crystal  space group  case  method  remark  result  experimental value
tetragonal Ir₆BeZnGa₄  P4mm, no. 99  -  r2SCAN  -  mean atomic volume 13.3 A^3/atom  -
3R-tantalum(IV) sulfide  -  -  rev-vdW-DF2  -  enthalpy of formation -1.13 eV atom⁻¹  TaS2 (phase not stated): formation enthalpy -84.6 kcal/mol (298 K)
Fe2O3  C2/m  -  r²SCAN+U  with most of the surface rearranged  mean surface energy of the equilibrium morphology 0.83 J m-2; proportion of the equilibrium particle surface occupied by the dominant facet type 53 %; flatness of the crystal's equilibrium form 1.56; Wulff shape elongation 1.06; degree of sphericity of the equilibrium crystal habit 0.80; 5 nm particle formation energy -1.571 eV atom⁻¹  Fe2O3 (R-3c): mean surface energy 1.35 J/m² (300 K)
triclinic K₁₅NaZn₈Ge₈O₃₁(O₂)  P1, no. 1  -  HSE06  -  calculated energy band gap 4.56 eV  -
YTa3N6  P21/m  -  r2SCAN  -  enthalpy of formation -1.38 eV atom⁻¹  -
CuAu-ordered silver indium diselenide  -  neutral vacancy on the indium sublattice, indium-rich environment  r²SCAN+rVV10  -  E_f 3.51 eV  -
MgIn2Te4  I-4  -  r²SCAN+rVV10  -  mean atomic volume 35.3 A^3/atom  -
orthorhombic LuFe₂SiC  Cmcm, no. 63  -  r2SCAN  -  shear elastic modulus 85 GPa; elastic modulus 215 GPa  -